Calculated properties

Crystal; System; Method; Remark; Lowest principal static permittivity; Middle principal static permittivity; Highest principal static permittivity
TiO2:Ge (rutile, 1 Ge_Ti in 8 f.u.); (110) film at 0% biaxial strain, space group C2/m, the ideal rutile cell's axes a ≤ b, single domain at 0 K and fixed strain; r2SCAN+rVV10 with PBEsol's Born charges and ε∞; "this method missed its lab check; for one orientation of the dopants; undoped rutile TiO2 comes out much too soft"; 116; 137; 153
(110)-oriented TiO2/SnO2 superlattice in the rutile structure; 1 and 3 cation planes in turn, stress-free, space group Pm, the ideal rutile cell's axes a ≤ b, single domain at 0 K and fixed strain; GGA-PBEsol; "the same calculation in r2SCAN+rVV10 missed its lab check; undoped rutile TiO2 comes out much too soft"; 17.1; 18.0; 43.7
rutile cell of 16 TiO2 formula units with 1 O replaced with N and 1 H inserted interstitially; lowest arrangement found, stress-free, space group Cm, the ideal rutile cell's axes a ≤ b, single domain at 0 K and fixed strain; r2SCAN+rVV10 with PBEsol's Born charges and ε∞; "this method missed its lab check; the rutile cell can't hold a distortion that may lower it; the cell is polar, so this may be a frozen ferroelectric's response; undoped rutile TiO2 comes out much too soft"; 140; 216; 307
anatase-phase TiO2 with 2 La substituted for Ti and 1 O atom removed in a cell of 12 formula units; lowest arrangement found, stress-free, space group P1, the ideal anatase cell's axes a ≤ b, single domain at 0 K and fixed strain; GGA-PBEsol; "the same calculation in r2SCAN+rVV10 missed its lab check; the anatase cell is partly reconstructed"; 22.1; 27.9; 36.1
perovskite-type SrTiO3 co-doped on the Ti sublattice with 1 Zn and 2 Nb per 4 formula units; lowest arrangement found, stress-free, space group P1, pseudocubic axes a ≤ b ≤ c, single domain at 0 K and fixed strain; r2SCAN+rVV10 with PBEsol's Born charges and ε∞; "this method missed its lab check; a very soft mode makes the permittivity uncertain along one axis; the cell is polar, so this may be a frozen ferroelectric's response; omits the quantum motion that keeps real SrTiO3 non-polar"; 48.5; 65.0; 324
anatase cell of 8 TiO2 units with 5 of its titanium atoms replaced by zirconium; one quasi-random cell, stress-free, space group P2, the ideal anatase cell's axes a ≤ b, single domain at 0 K and fixed strain; GGA-PBEsol; the same calculation in r2SCAN+rVV10 missed its lab check; 19.0; 27.9; 29.1
perovskite (SrTiO3)_8 containing 2 Sr-site La and 2 Ti-site Ga; one quasi-random cell, stress-free, space group Amm2, pseudocubic axes a ≤ b ≤ c, single domain at 0 K and fixed strain; LDA; "the same calculation in r2SCAN+rVV10 missed its lab check; functionals disagree over twofold along one direction; functionals disagree on whether it's polar; the cell is polar, so this may be a frozen ferroelectric's response; omits the quantum motion that keeps real SrTiO3 non-polar"; 94.6; 163; 220
4-formula-unit SrTiO3 perovskite supercell with 1 Ba substituted for Sr; (110) film clamped to the lattice of SrRuO3, space group Pmm2, pseudocubic axes a ≤ b, single domain at 0 K and fixed strain; LDA; "the same calculation in r2SCAN+rVV10 missed its lab check; functionals disagree over twofold along one direction; functionals give different space groups; for one orientation of the dopants; the cell is polar, so this may be a frozen ferroelectric's response; omits the quantum motion that keeps real SrTiO3 non-polar"; 266; 409; 620
SrTiO3–SrZrO3 perovskite superlattice with (111) orientation; 2 and 2 cation planes in turn, stress-free, space group Pc, pseudocubic axes a ≤ b ≤ c, single domain at 0 K and fixed strain; LDA; "the same calculation in r2SCAN+rVV10 missed its lab check; omits the quantum motion that keeps real SrTiO3 non-polar"; 68.1; 95.1; 120
rutile cell of 8 TiO2 formula units with 1 Ti replaced with Mg and 1 O atom removed; lowest arrangement found, (101) film clamped to the lattice of RuO2, space group P1, the ideal rutile cell's axes, single domain at 0 K and fixed strain; LDA; "the same calculation in r2SCAN+rVV10 missed its lab check; for one orientation of the dopants; undoped rutile TiO2 comes out much too soft"; 52.0; 61.5; 76.0
Ruddlesden–Popper (RP) compound Ca2SnO4; stress-free, space group Pbca, the ideal Ruddlesden-Popper cell's axes a ≤ b, single domain at 0 K and fixed strain; LDA; -; 11.6; 12.8; 13.5
anatase cell of 8 TiO2 units with 1 of its titanium atoms replaced by zirconium; (001) film at +2% biaxial strain, space group P2, the ideal anatase cell's axes a ≤ b, single domain at 0 K and fixed strain; LDA; "the same calculation in r2SCAN+rVV10 missed its lab check; the cell is polar, so this may be a frozen ferroelectric's response"; 26.7; 83.1; 94.7